Simulation summary

HSE predicts that MgZn7Ge4 [P-43m] (remark: doubtful: the cell and its end members may not have kept one structure) has a formation energy referenced to the Fm-3m phases of Mg2Ge and Zn2Ge of 2.371 meV/atom.
GGA-PBEsol gives Mg7ZnGe4 [#215] (remark: doubtful: the cell and its end members may not have kept one structure) a formation energy referenced to the Fm-3m phases of Mg2Ge and Zn2Ge of 9.031 meV/atom.
PET-OMAD-S (machine-learned potential) predicts that Mg3Zn5Ge4 [P-43m] (remark: doubtful: the cell and its end members may not have kept one structure) has a formation energy referenced to the Fm-3m phases of Mg2Ge and Zn2Ge of -10.29 meV/atom.